Simulation summary

InTaSe4 (space group P2/c, no. 13), under uniaxial strain of +1% in the [100] direction by rev-vdW-DF2 => calculated electronic band gap 0.0 eV
ordered Sn0.0625Ge0.75Si0.1875 (space group P3m1, no. 156), +1.5% isotropic strain within the (0001) plane by GGA-PBEsol => volume per atom 23 Å³ per atom